MoO2Cl2 adsorbed on aminated monoclinic HfO2(001), with 3.8 bridging NH2 and 3.8 bridging OH per nm² (1.06 nm² cell) was studied in HSE06-D3(BJ)//r2SCAN+rVV10 (remark: not checked against measurements; the slab has a lower form), where its E_ads of the molecule (negative = bound) equals -2.14 eV.

Within rev-vdW-DF2//r2SCAN+rVV10, HfCl4 adsorbed on a full inhibitor layer of trimethoxy(propyl)silane (bound by Si(nPr)(OMe)3 → SiC5H13O2* + CH3O*; 1.7 per nm²), less one molecule per cell, on bare (100) face of TiN (1.78 nm² cell) (remark: not checked against measurements; its electronic state is in doubt) is found to have an E_ads of the molecule (negative = bound) of -3.22 eV.